| compound | space group | method | result |
|---|---|---|---|
| Cr2 O12 Ru1 Sr6 | P$\bar{1}$, triclinic | r2SCAN+U shifted to the HSE06 gap | zero-frequency electronic refractive index 2.75; ion-clamped dielectric constant 7.58; refractive index n (λ = 589 nm) 2.13; zero-frequency electronic birefringence Δn(0) 1.012; Δn(589 nm) 0.611; threshold energy for direct absorption of 1 per micrometer 0.77 eV |
| Rb2Pu3O8(SeO3)2 | P-1 | r2SCAN shifted to the HSE06 gap | zero-frequency electronic refractive index 1.89; ion-clamped dielectric constant 3.56; refractive index n (λ = 589 nm) 1.96; zero-frequency electronic birefringence Δn(0) 0.107; Δn(589 nm) 0.132; Abbe value 11 |
| RbHo(SeO4)2 | P-3 | r2SCAN shifted to the HSE06 gap | zero-frequency electronic refractive index 1.62; ion-clamped dielectric constant 2.62; refractive index n (λ = 589 nm) 1.64; zero-frequency electronic birefringence Δn(0) 0.024; Δn(589 nm) 0.025; Abbe value 56 |
| Tl2AgBiF6 | C2/m | r2SCAN shifted to the HSE06 gap | zero-frequency electronic refractive index 1.82; ion-clamped dielectric constant 3.31; refractive index n (λ = 589 nm) 1.86; zero-frequency electronic birefringence Δn(0) 0.015; Δn(589 nm) 0.018; Abbe value 27 |
| Nb1 Np1 O4 | C2/c, monoclinic | r2SCAN shifted to the HSE06 gap | zero-frequency electronic refractive index 2.50; ion-clamped dielectric constant 6.26; refractive index n (λ = 589 nm) 2.70; zero-frequency electronic birefringence Δn(0) 0.256; Δn(589 nm) 0.735; threshold energy for direct absorption of 1 per micrometer 1.76 eV |
| Se2 Sr1 Te1 | Pm, monoclinic | r2SCAN+rVV10 shifted to the HSE06 gap | zero-frequency electronic refractive index 3.02; ion-clamped dielectric constant 9.09; refractive index n (λ = 589 nm) 3.63; zero-frequency electronic birefringence Δn(0) 0.760; Δn(589 nm) 1.384; threshold energy for direct absorption of 1 per micrometer 1.50 eV |
| K3YPu2S6 | C2/m | r2SCAN+rVV10 shifted to the HSE06 gap | zero-frequency electronic refractive index 2.13; ion-clamped dielectric constant 4.53; refractive index n (λ = 589 nm) 2.23; zero-frequency electronic birefringence Δn(0) 0.184; Δn(589 nm) 0.252; threshold energy for direct absorption of 1 per micrometer 2.69 eV |
| I-AuBr | I4$_{1}$/amd, tetragonal | r2SCAN shifted to the HSE06 gap+SOC | zero-frequency electronic refractive index 2.39; ion-clamped dielectric constant 5.69; refractive index n (λ = 589 nm) 2.60; zero-frequency electronic birefringence Δn(0) 0.108; Δn(589 nm) 0.228; threshold energy for direct absorption of 1 per micrometer 2.21 eV |
| C6H10N2Na2O10S2Zn | P21/c | r2SCAN+rVV10 shifted to the HSE06 gap | zero-frequency electronic refractive index 1.59; ion-clamped dielectric constant 2.52; refractive index n (λ = 589 nm) 1.60; zero-frequency electronic birefringence Δn(0) 0.082; Δn(589 nm) 0.087; Abbe value 66 |
| Cl6 Na1 Os1 Tl1 | C2, monoclinic | r2SCAN+rVV10 shifted to the HSE06 gap | zero-frequency electronic refractive index 2.02; ion-clamped dielectric constant 4.09; refractive index n (λ = 589 nm) 2.17; zero-frequency electronic birefringence Δn(0) 0.062; Δn(589 nm) 0.226; threshold energy for direct absorption of 1 per micrometer 1.59 eV |
| Bi2 Cs2 Hg1 K2 | R$\bar{3}$m, rhombohedral | r2SCAN shifted to the HSE06 gap+SOC | zero-frequency electronic refractive index 2.60; ion-clamped dielectric constant 6.76; refractive index n (λ = 589 nm) 3.25; zero-frequency electronic birefringence Δn(0) 0.808; Δn(589 nm) 1.690; threshold energy for direct absorption of 1 per micrometer 1.22 eV |
| C$_{7}$H$_{7}$N$_{3}$O$_{3}$ | Pmn2$_{1}$, orthorhombic | r2SCAN+rVV10 shifted to the HSE06 gap | zero-frequency electronic refractive index 1.74; ion-clamped dielectric constant 3.01; refractive index n (λ = 589 nm) 1.78; zero-frequency electronic birefringence Δn(0) 0.254; Δn(589 nm) 0.280; Abbe value 25 |
| B1 H1 Se1 | C2/m, monoclinic | r2SCAN+rVV10 shifted to the HSE06 gap | zero-frequency electronic refractive index 2.14; ion-clamped dielectric constant 4.58; refractive index n (λ = 589 nm) 2.20; zero-frequency electronic birefringence Δn(0) 0.363; Δn(589 nm) 0.405; Abbe value 26 |
| Ag1 F6 Ir1 Tl1 | C2, monoclinic | r2SCAN shifted to the HSE06 gap | zero-frequency electronic refractive index 1.73; ion-clamped dielectric constant 3.00; refractive index n (λ = 589 nm) 2.07; zero-frequency electronic birefringence Δn(0) 0.129; Δn(589 nm) 0.702; threshold energy for direct absorption of 1 per micrometer 2.04 eV |
| Ag1 Cu1 K4 Sb2 | C2/m, monoclinic | r2SCAN+rVV10 shifted to the HSE06 gap | zero-frequency electronic refractive index 2.59; ion-clamped dielectric constant 6.72; refractive index n (λ = 589 nm) 3.24; zero-frequency electronic birefringence Δn(0) 0.443; Δn(589 nm) 0.756; threshold energy for direct absorption of 1 per micrometer 2.20 eV |
| RbBiBe2F8 | R32 | r2SCAN shifted to the HSE06 gap | zero-frequency electronic refractive index 1.49; ion-clamped dielectric constant 2.23; refractive index n (λ = 589 nm) 1.51; zero-frequency electronic birefringence Δn(0) 0.012; Δn(589 nm) 0.012; Abbe value 58 |